Simulation summary

DFT-r2SCAN predicts that neutral antisite Ga on the As sublattice (Ga_{As}) in ordered GaAs0.5Sb0.5 [P3m1, no. 156] (relative to the pure elements, supercell of 36 atoms) has an E_form of 1.65 eV.
MACE-MPA-0 (machine-learned potential) gives a neutral Pb-on-Te antisite in PbSnTe2 [R-3m] (28-atom cell, from the pure elements) an E_form of 1.56 eV.
DFT-PBE predicts that the neutral N vacancy (V_{N}) (site 7 of 8) in Al3B5N8 [Cm, no. 8] (relative to the pure elements, supercell of 32 atoms) (remark: doubtful: it includes the strain energy of another functional's geometry) has an E_form of 5.90 eV.
r2SCAN+D3(BJ) predicts that a neutral Sc vacancy in Sc3Al2GaN6 [R3] (24-atom cell, from the pure elements) (remark: doubtful: it includes the strain energy of another functional's geometry) has an E_form of 10.37 eV.
DFT-r2SCAN gives a neutral P vacancy (site 2 of 3) in B2NP [Cm] (36-atom cell, from the pure elements) (remark: doubtful: it includes the strain energy of another functional's geometry) an E_form of 2.57 eV.
PBE+D3(BJ) gives the neutral Mg vacancy (V_{Mg}) (10-fold site) in Mg6As2BiSb [Fmm2, no. 42] (relative to the pure elements, supercell of 30 atoms) (remark: doubtful: it includes the strain energy of another functional's geometry) an E_form of 0.82 eV.
DFT (LDA) gives the neutral P vacancy (V_{P}) in CuAu-ordered GaP0.5As0.5 (relative to the pure elements, supercell of 32 atoms) an E_form of 3.58 eV.
DFT-PBE gives a neutral interstitial Li atom (Li_{i}) in cotunnite-type strontium dihydride [Pnma, no. 62] (H-rich limit, 24-atom supercell) an E_form of 1.74 eV.
MACE-MPA-0 (machine-learned potential) gives the neutral Al vacancy (V_{Al}) (site 3 of 6) in Al6InP7 [Cm, no. 8] (relative to the pure elements, supercell of 42 atoms) an E_form of 3.98 eV.
MACE-MPA-0 (machine-learned potential) predicts that the neutral O vacancy (V_{O}) (10-fold site) in ordered Hf0.75Zr0.25O2 [I-42m, no. 121] (relative to the pure elements, supercell of 24 atoms) has an E_form of 5.78 eV.
DFT-PBE predicts that the neutral C vacancy (V_{C}) (site 6 of 6) in TaSiC2 [P3m1, no. 156] (relative to the pure elements, supercell of 36 atoms) has an E_form of 1.12 eV.
DFT-PBEsol gives neutral antisite Sc on the Zn sublattice (Sc_{Zn}) in ZnScInO4 [R3m, no. 160] (relative to the pure elements, supercell of 28 atoms) an E_form of -3.92 eV.
DFT-PBE predicts that a neutral interstitial F atom (F_{i}) in Al2GaInN4 [P-42m, no. 111] (relative to the pure elements, supercell of 32 atoms) has an E_form of 0.68 eV.
DFT (LDA) predicts that a neutral Al vacancy in Ga2AlAs3 [P3m1] (54-atom cell, from the pure elements) (remark: doubtful: it includes the strain energy of another functional's geometry) has an E_form of 4.17 eV.
PET-MAD-S 1.6 (machine-learned potential) gives the neutral C vacancy (V_{C}) in CSi7 [P-4m2, no. 115] (C-rich limit, 32-atom supercell) an E_form of 1.01 eV.
DFT-PBEsol gives the neutral Hf vacancy (V_{Hf}) in HfO2 (hafnium(IV) oxide) [P4_2/nmc, no. 137] (Hf-rich limit, 24-atom supercell) an E_form of 16.76 eV.
DFT-PBE gives the neutral Si vacancy (V_{Si}) in Cu4Zr3Si2 [P31m, no. 157] (relative to the pure elements, supercell of 27 atoms) (remark: doubtful: it includes the strain energy of another functional's geometry) an E_form of 3.09 eV.
PET-OMat-S (machine-learned potential) gives the neutral Si vacancy (V_{Si}) (site 3 of 4) in Si6Ge5C [Cm, no. 8] (relative to the pure elements, supercell of 36 atoms) an E_form of 1.82 eV.
DFT-PBEsol predicts that neutral antisite In on the Ga sublattice (In_{Ga}) in CuAu-I ordered In0.5Ga0.5As [P-4m2, no. 115] (relative to the pure elements, supercell of 32 atoms) (remark: doubtful: it includes the strain energy of another functional's geometry) has an E_form of 0.08 eV.
DFT-PBE gives a neutral Si self-interstitial (Si_{i}) in SnGe4Si7 [P1, no. 1] (relative to the pure elements, supercell of 24 atoms) an E_form of 3.22 eV.
DFT-PBE predicts that neutral antisite S on the Se sublattice (S_{Se}) in ordered PbS0.5Se0.5 [P3m1, no. 156] (relative to the pure elements, supercell of 36 atoms) (remark: doubtful: it includes the strain energy of another functional's geometry) has an E_form of -0.33 eV.
DFT-r2SCAN gives a neutral Si vacancy (site 1 of 2) in YSi2TaO8 [I-4] (24-atom cell, from the pure elements) an E_form of 13.95 eV.
PET-OMat-S (machine-learned potential) gives the neutral Se vacancy (V_{Se}) (next to 3 Ta) in TiTaSe4 [P-6m2, no. 187] (relative to the pure elements, supercell of 24 atoms) (remark: doubtful: it includes the strain energy of another functional's geometry) an E_form of 2.51 eV.
optB86b-vdW gives a neutral Ti-on-Nb antisite in TiTaNbC3 [P3m1] (24-atom cell, from the pure elements) (remark: doubtful: it includes the strain energy of another functional's geometry) an E_form of -0.73 eV.
PET-OMAD-S (machine-learned potential) predicts that neutral antisite Sn on the S sublattice (Sn_{S}) in SnS2 (stannic sulfide) [Fd-3m, no. 227] (S-rich limit, 24-atom supercell) has an E_form of 2.54 eV.
SevenNet-l3i5 (machine-learned potential) predicts that a neutral Sc-on-Y antisite (site 2 of 2) in Y2ScAlO6 [R3] (40-atom cell, from the pure elements) has an E_form of 0.40 eV.
DFT-r2SCAN gives the neutral P vacancy (V_{P}) in In4NPAs2 [R3m, no. 160] (relative to the pure elements, supercell of 32 atoms) an E_form of 2.25 eV.
DFT (LDA) predicts that the neutral Se vacancy (V_{Se}) (site 4 of 4) in MoSSe [P3m1, no. 156] (relative to the pure elements, supercell of 36 atoms) (remark: doubtful: it includes the strain energy of another functional's geometry) has an E_form of 2.92 eV.
SevenNet-l3i5 (machine-learned potential) gives the neutral N vacancy (V_{N}) (site 2 of 4) in ordered In0.75Ga0.25N [P3m1, no. 156] (relative to the pure elements, supercell of 32 atoms) an E_form of 1.76 eV.
PBE+D3(BJ) gives a neutral interstitial O atom (O_{i}) in GaB6As [C2, no. 5] (relative to the pure elements, supercell of 32 atoms) (remark: doubtful: it includes the strain energy of another functional's geometry) an E_form of -1.12 eV.
SevenNet-l3i5+D3(BJ) (machine-learned potential) gives the neutral Al vacancy (V_{Al}) in AlN (aluminium nitride) (Al-rich limit, 36-atom supercell) an E_form of 10.17 eV.
DFT-PBE gives a neutral Se-on-Sn antisite in SnPt2Se6 [P-3m1] (36-atom cell, from the pure elements) (remark: doubtful: it includes the strain energy of another functional's geometry) an E_form of 1.13 eV.